We ran r²SCAN on monoclinic LiAg2Mg4In2AlS10 (space group #5) and found that its density is 3.27 g cm⁻³, its ΔE vs. competing phases is 26 meV per atom and its atomization energy per atom is 3.77 eV/atom. We ran r²SCAN on the (023) surface of Ti4SiN2 (space group Cmcm) and found that its vacuum work function is 3.6 eV.